With RPBE//rev-vdW-DF2, we obtain for (CH3)3CNH2* dissociation to CH3C(CH2)(CH3)NH2* + H* at the (0001) surface of ruthenium (remark: not checked against measurements) a ΔE_r (each adsorbed species calculated separately) of 0.06 eV.
Calculations on CH3CN* dissociation to CH2CN* + H* at the (110) surface of molybdenum with rev-vdW-DF2 (remark: not checked against measurements) yield a ΔE_r (each adsorbed species calculated separately) of 0.23 eV.